Q: What does B3LYP-D4/C-PCM with 12 explicit outer waters give for the monoanion [SbCl3(OH)]⁻ in water solution (singlet seesaw complex)?
A: The Sb–Cl bond length (avg.) is 2.601 angstrom, the mean Sb–O(hydroxo) distance is 2.011 angstrom, the number of H-bonds donated to outer-shell waters is 1 and the total number of HBs accepted from the outer solvating waters is 6.

Task: estimate the B3LYP-D4/C-PCM with 12 explicit outer waters result for aqueous [SbCl2(OH)2]⁻ (seesaw, singlet).
Answer: Sb–Cl bond length (avg.) 2.713 angstrom, mean Sb–O(hydroxo) distance 2.011 angstrom, number of H-bonds donated to outer-shell waters 2 and total number of HBs accepted from the outer solvating waters 6